DFT results

- strontium metasilicate (11-1) [C2/c] with a Pt3Ge2 (100) [Pnma] overlayer: r2SCAN+rVV10 (remark: this method failed a lab check: work of separation) work of separation W_sep 0.74 J/m2
- crystalline NbRu on amorphous ZrO2: r²SCAN (remark: a learned potential made the glass; this method failed its lab check) EWF 4.026 eV
- gallium antimonide/MgSTe (Te fraction 0.5) heterojunction, (110) orientation, at the in-plane lattice constant of GaSb: HSE06 + spin-orbit coupling valence band offset (first layer relative to the second layer) 1.671 eV, theoretical band gap E_g of the first layer 0.593 eV, theoretical band gap E_g of the second layer 2.733 eV
- copper indium telluride (001) [I-42d] with a ScRh3 (100) [Pm-3m] overlayer: r2SCAN+rVV10 (remark: this method failed a lab check: work of separation) work of separation W_sep 2.79 J/m2